Simulation summary

* L12 CoPd$_{3}$: LDA (VWN) density of states within about 0.2 eV of the Fermi energy 1.723 states/eV per atom, spin polarization near E$_{F}$ -64.07 %, largest atomic spin magnetic moment 2.067 μB; vs expt.: CoPd3 (phase not stated): ordered moment 1.92 μB (for Co, neutron diffraction)
* C2 Ta1 Y1(11$\bar{2}$0) slab in R$\bar{3}$m, d$_{slab}$ = 9.7 Å: DFT-r2SCAN density of states within about 0.2 eV of the Fermi energy 0.156 states/eV per atom
* D019 WIr3 in P63/mmc: DFT-r2SCAN (remark: doubtful) density of states within about 0.2 eV of the Fermi energy 0.596 states/eV per atom
* Al2Ru in Fm-3m: DFT-PBEsol density of states within about 0.2 eV of the Fermi energy 0.396 states/eV per atom, mean carrier speed at the Fermi energy 7.833 10⁵ m/s
* epsilon-Cu$_{3}$Sn in Pmmn: DFT-PBEsol density of states within about 0.2 eV of the Fermi energy 0.264 states/eV per atom
* InP (indium phosphide), film, in (110) orientation,, ~10 Å thick: DFT-PBE density of states within about 0.2 eV of the Fermi energy 0.515 states/eV per atom
* CuO (cupric oxide) in P4$_{2}$/mmc, (1 0 1) slab, d$_{slab}$ = 12.6 Å: DFT-PBE density of states within about 0.2 eV of the Fermi energy 0.604 states/eV per atom
* Nb1 Si6 Ta2(0 0 1) slab in C222, d$_{slab}$ = 6.6 Å: DFT-PBEsol density of states within about 0.2 eV of the Fermi energy 0.862 states/eV per atom